DFT results

We ran r2SCAN+rVV10 on Al2 Sb4 Sn1 Zn1 (I-4, no. 82) and found that its ρ is 5.00 g cm⁻³, its signed distance to the hull of all other phases (positive above) is 4 meV atom⁻¹ and its atomization energy per atom is 3.13 eV atom⁻¹.